Calculated properties

Task: estimate the PBEsol on HSE06 geometries result for the model's 4 O atoms bonded to one Hf and one Si in the amorphous SiO2 on the channel's upper face in a stack of HfO2/SiO2 on Si(001) (model 2) (remark: atoms' shifts narrowly missed their lab check; one small model of the interface).
Answer: initial-state ⟨ΔBE⟩ of O 1s vs. the interior average of the amorphous SiO₂ on top of the channel -0.65 eV, minimum O 1s core-level binding-energy shift (initial-state approximation, referenced to the mean inside the amorphous SiO₂ layer on the upper face of the channel) -0.86 eV and max ΔBE_initial(O 1s) vs. the interior average of a-SiO₂ on the upper channel surface -0.25 eV

Q: What does optB88-vdW//rev-vdW-DF2 give for a 1,3-cyclohexadiene molecule adsorbed on the (110) surface of tungsten (chd: 1,3-cyclohexadiene) (remark: the same calculation in rev-vdW-DF2 missed its lab check)?
A: The binding energy to the surface (negative if bound) is -2.49 eV and the ΔE_form (ref. CH₄(g) and H₂(g)) is 4.02 eV.

Q: What does HSE06 ΔSCF on r²SCAN+rVV10 geometries give for a Br atom (bonded to In of the surface) of reacted HBr (split into Br (on In) and H (on P)) on bare, unpassivated (110) InP (areal coverage of 0.68 per square nanometer) (remark: not checked against measurements; other products may be lower)?
A: The chemical shift ΔEb of the bromine 3d5/2 binding energy relative to bromine bonded to hydrogen in HBr vapour is -4.54 eV.

Task: estimate the transition-state theory on HSE06-D3(BJ)//r²SCAN+rVV10 result for H2O adsorbed on a full inhibitor layer of butanethiol (bound by BuSH + OH* → C4H9S* + H2O; 4.1 per nm²) on a-WO₃ surface (4.1 OH nm⁻²) representing the native oxide of tungsten (1.46 nm² periodic slab, gas held at 10 Pa) (remark: r2SCAN+rVV10 missed its lab check on layers' densities and losses; one patch of a glass that a learned potential made).
Answer: log10 of the equilibrium fractional coverage by the intact molecule at 250 °C, ignoring reactions -7.2

Task: estimate the rev-vdW-DF2 result for Al(EtCp)I adsorbed on Al/Ir-terminated IrAl(110) (remark: this method missed its lab check; some starts fell apart, so it may be short-lived).
Answer: formation energy relative to Al(s), CH₄(g), HI(g) and H₂(g) 2.64 eV

Q: What does harmonic transition-state theory on optB88-vdW//rev-vdW-DF2 give for the reaction Mo(CH2CHCH2)Cp(CO)2* → Mo(CH2CHCH2)(CO)2* + (Cp)* on Mo(110) precovered with 2.9 CH2CHCH2 per nm² (slab area 1.75 × 10⁻¹⁴ cm² per cell) (remark: the same calculation in rev-vdW-DF2 missed its lab check on clean surfaces' barriers; the layer rearranges into a higher form than its reference, and a lower one may exist; an adsorbed state may be short-lived; the search may have missed a lower arrangement of the layer; a lower path may have been missed; only an estimate, as no saddle converged; may be too fast, as any rise to the separated fragments isn't counted; DFT didn't follow the whole path)?
A: The log10(k1/s⁻¹), forward step, T = 200 °C is -15.4, the log10(k1/s⁻¹), forward step, T = 300 °C is -10.0 and the log10(k1/s⁻¹), forward step, T = 400 °C is -6.3.

Q: What does r2SCAN give for an ordered alloy with Ge on 1 of 32 Si sites in Si (Fd-3m) (neutral Si31Ge cell of symmetry I-43m, in shear on (111) along [11-2], other stresses relaxed)?
A: The true shear stress τ at γ = 1.4% is 0.83 GPa, the true shear stress τ at γ = 3.5% is 2.01 GPa, the true shear stress τ at γ = 7% is 3.83 GPa, the true shear stress τ at γ = 10.5% is 5.37 GPa, the true shear stress τ at γ = 14% is 6.57 GPa and the true shear stress τ at γ = 17.5% is 7.47 GPa.

Q: What does ωB97M-V/SMD//B3LYP-D4 with no outer waters and a literature proton hydration energy give for the loss of H⁺ from [Cu(HSO₄)(H₂O)₅]⁺ to give [Cu(SO₄)(H₂O)₅] in water (ligand, in any protonation state: sulfate) (remark: this method missed its lab check; the method's mean absolute error on like measurements is 4.1 log units)?
A: The pK_a at 25 °C is -3.7 and the standard molar Gibbs energy of reaction at 25 °C is -21.0 kJ/mol.

Q: What does PBEsol give for C at the Ir(111)/N-terminated wurtzite AlN(0001̄) coincidence interface (A = 0.77 nm² per solute, coincidence lattice of 4:3 surface meshes, azimuthal rotation 30°, AlN strained by 1% and 1%) (remark: the same calculation in r2SCAN missed its lab check; an idealized interface, with no sites tried inside the AlN)?
A: The change in Griffith work of interfacial separation per solute atom (Rice-Wang, negative if embrittling), solute on the iridium fracture surface is -1.80 eV.

Task: estimate the PBEsol result for a single Cu adatom on Cu(111) with Au in a quarter of its top layer (remark: the same calculation in r2SCAN+rVV10 missed its lab check on metal adatoms; the added element's arrangement is assumed).
Answer: adatom adsorption energy, E_ads = E(slab+atom) − E(slab) − E(atom) -3.056 eV

Task: estimate the r2SCAN result for an H atom (neighbours In at 1.81 Å (which has 5 O), Zn at 1.99 Å (4 O); nearest O at 2.52 and 2.71 Å; H at 2.16 Å) at an O vacancy holding two H (charge 0; as two H on metals; the missing O was bonded to 3 In and 1 Zn; nearest metals Zn at 2.1 Å, In at 2.2 Å, In at 2.3 Å, In at 2.5 Å and Zn at 3.1 Å) in a-InGaZnO (In:Ga:Zn = 4:2:3) (remark: such values missed their lab check, which had only other elements; a learned potential made the glass).
Answer: ²H quadrupole coupling C_Q (eQV_zz/h) 0.056 MHz and EFG asymmetry parameter η 0.07

Task: estimate the detailed balance with unit sticking on optB88-vdW//rev-vdW-DF2 result for Al(CH₃)Cl₂ on Al-terminated θ-CuAl₂(001) (remark: the same calculation in rev-vdW-DF2 missed its lab check on binding energies).
Answer: log10 of the desorption rate constant in s⁻¹ at 200 °C -0.7, log10 of the desorption rate constant in s⁻¹ at 300 °C 2.4 and log10 of the desorption rate constant in s⁻¹ at 400 °C 4.5

Q: What does one-shot HSE06 on r²SCAN+rVV10 orbitals and geometries give for a freestanding Hf₀.₅Zr₀.₅O₂ membrane with (001) faces and 3 cation layers, derived from the polar oIII polymorph (Pca2_1) (polar axis along c, alternating Hf and Zr planes, 1 OH⁻ adsorbed on the positive surface and 1 H⁺ on the negative surface per 26 Å² cell) (remark: not checked against measurements; sensitive to the arrangement of H)?
A: The shift in bulk-based ionization potential from the bare-slab value (averaged over both surfaces) is -0.41 eV.

Task: estimate the PBEsol on r²SCAN geometries result for Si_Ga at the (112̄0) prismatic stacking fault in GaN (P6₃mc) (1/2[11̄01] shift, net charge +1 in units of the elementary charge) (remark: not checked against measurements).
Answer: ΔE_seg (site adjacent to the fault plane, nearest position, negative = segregation favored) 0.021 eV and ΔE_seg (most favorable site near the fault, negative = segregation favored) -0.194 eV

Q: What does r²SCAN + T-matrix and Boltzmann transport give for Y on Sn's site in rutile SnO2 (P42/mnm) (charge -1, no free-carrier scattering, 1e20 defects/cm³, averaged over directions) (remark: this method missed its lab check on dopants that give free carriers; the defect's scattering is probably a little low)?
A: The kL (T = 300 K, boundary scattering length 20 nm) is 10.9 W/m·K, the kL (T = 300 K, boundary scattering length 100 nm) is 20.2 W/m·K and the kL (T = 300 K, boundary scattering length 1000 nm) is 31.7 W/m·K.

Task: estimate the HSE06 ΔSCF result for a Si atom (bonded to 4 Si at 2.38 to 2.39 Å; 1.6 Å into the Si0.75Ge0.25 from the Si0.75Ge0.25/SiO2 interface at the channel's lower face) in a stack of HfO₂/SiO₂/Si₀.₇₅Ge₀.₂₅(001) (channel strained to Si) (remark: atoms' shifts narrowly missed their lab check; one small model of the interface; the alloy is an ordered stand-in; the frozen core made Si's shifts 12% too large in test molecules).
Answer: Si 2p core-level shift with respect to the mean binding energy in the Si₀.₇₅Ge₀.₂₅ interior -0.09 eV

Task: estimate the optB88-vdW//rev-vdW-DF2 result for the fragmentation of surface-bound Si₃H₈ into SiH₃SiH₂ and SiH₃ adsorbates on ZrSi₂(021) (Si as the terminating layer, unit cell edges c < a < b) (remark: the same calculation in rev-vdW-DF2 missed its lab check; the saddle is mainly another motion than the bond's breaking).
Answer: transition-state energy relative to the gas-phase reactant -0.63 eV

Task: estimate the a collision-limit estimate on CCSD(T)//PBE0-D3(BJ) result for the gas-phase reaction [ZnH(SMe)]2 → 2 ZnH(SMe) (remark: not checked against measurements).
Answer: log10 of an upper bound on the high-pressure rate constant in s⁻¹ at 200 °C 5.3, log10 of an upper bound on the high-pressure rate constant in s⁻¹ at 300 °C 7.6 and log10 of an upper bound on the high-pressure rate constant in s⁻¹ at 400 °C 9.3

Q: What does RPBE//rev-vdW-DF2 give for adsorbed Ti(NH₃)F on N/Ti-terminated TiN(100) (remark: the same calculation in rev-vdW-DF2 missed its lab check)?
A: The formation energy relative to Ti(s), HF(g), NH₃(g) and H₂(g) is -0.87 eV.

Task: estimate the ωB97M-V/SMD//B3LYP-D4 with no outer waters result for aqueous [In(C3H5NO2S)(H2O)4]⁺ (distorted octahedral, singlet, ligand bound by 1 amine N and 1 thiol S; ligand, in any protonation state: L-cysteinate).
Answer: IAO charge on In 1.41 e, intrinsic atomic orbital charge on the L-cysteinate ligand -1.00 e, mean IAO partial charge on the H₂O ligands 0.15 e and net atomic charge of the most positive H from IAO population analysis 0.441 e

Task: estimate the r²SCAN+rVV10 result for the etch step HBr(g) → Br (on 2 Ru) + H (on 3 Ru) (HBr breaking its H-Br bond) on (101̄0)-oriented ruthenium with a clean surface (periodic surface cell, 0.92 nm² in area) (remark: not checked against measurements; no saddle was found; r2SCAN+rVV10's magnetism here may be an artefact).
Answer: activation barrier relative to the initial state 0.00 eV

Q: What does B3LYP-D4/C-PCM give for the first transition state of Al-O bond breaking in the aqueous etching of Al₂O₃ by HF (modeled with the Al(OH)F(H₂O)-OAl(OH)₂(H₂O) cluster) (3 further explicit waters, etchant at 1 mol/L, a path on which the metal first binds the new group; at this point: Al-F forms and H transfer)?
A: The distance between the central Al and the leaving O is 1.808 Å, the absolute value of the imaginary frequency is 130 1/cm, the incipient Al–F bond length is 2.715 Å and the bond angle between the attacking and departing groups is 58 degrees.

Task: estimate the HSE06 ΔSCF on r²SCAN+rVV10 geometries result for an N atom (in C10H18HfNO; bonded to 2 C and Hf) of the adsorbed product of the step O-Hf(C5H5)(NMe2)2* + iPrOH → O-Hf(C5H5)(NMe2)(OiPr)* + HNMe2 (earlier: HfCp(NMe2)3 binds at O-H and loses NMe2 as HNMe2) on (101) surface of α-cristobalite SiO₂ with a single-silanol density of 4.9 nm⁻² (areal coverage of 0.61 per square nanometer) (remark: not checked against measurements; the product may have lower forms).
Answer: ΔEB(N 1s) relative to N bound to one Hf and 2 C in gaseous (C5H5)Hf[N(CH3)2]3 0.24 eV

Task: estimate the ωB97M-V/C-PCM//B3LYP-D4 result for the aqueous cleavage of the Si-N bond of Si(OH)3-NH2 (a cluster model of silicon nitride) by water (3 further explicit waters, in pure water, associative path) (remark: this method missed its lab check; the change with temperature is unreliable; ωB97M-V's Si-N barriers are far below those from measured etch rates).
Answer: base-10 logarithm of the per-bond Eyring rate (s⁻¹) in neat water at 80 °C 3.6 and base-10 logarithm of the per-bond Eyring rate (s⁻¹) in neat water at 160 °C 3.6